{"formula": "CdSr3CaO5", "sg": "Cm", "xc": "r2SCAN", "mean distance from Sr to its 6 nearest neighbours [Å]": 2.536, "mean distance from Ca to its 6 nearest neighbours [Å]": 2.448}
{"formula": "Ni₄CaSrF₁₂", "sg": "C2/m", "xc": "r2SCAN", "mean distance from Sr to its 6 nearest neighbours [Å]": 2.398, "mean distance from Ca to its 6 nearest neighbours [Å]": 2.319}
{"formula": "Sr3Ga2P4", "sg": "C2/c", "xc": "HSE06", "mean distance from Sr to its 6 nearest neighbours [Å]": 3.144}
{"formula": "SrPbCa2Zn2S6", "sg": "Amm2", "xc": "r2SCAN", "mean distance from Sr to its 6 nearest neighbours [Å]": 3.058}
{"formula": "Ca₆SrBaSe₈", "sg": "Imm2", "xc": "HSE06", "mean distance from Sr to its 6 nearest neighbours [Å]": 3.080}
{"formula": "SnSr₂Ba₂S₅", "sg": "Cm", "xc": "r2SCAN", "mean distance from Sr to its 6 nearest neighbours [Å]": 3.051, "mean distance from Ba to its 6 nearest neighbours [Å]": 3.148}
{"formula": "Au₂Ca₃SrP₂", "sg": "Cm", "xc": "HSE06", "mean distance from Sr to its 6 nearest neighbours [Å]": 3.142, "mean distance from Ca to its 6 nearest neighbours [Å]": 3.059}
{"formula": "Sr₆SeTe₅", "sg": "C2/m", "xc": "HSE06", "mean distance from Sr to its 6 nearest neighbours [Å]": 3.315}
{"formula": "SrBaGe₄Sb₄", "sg": "P2/m", "xc": "r2SCAN", "mean distance from Sr to its 6 nearest neighbours [Å]": 3.378, "mean distance from Ba to its 6 nearest neighbours [Å]": 3.440}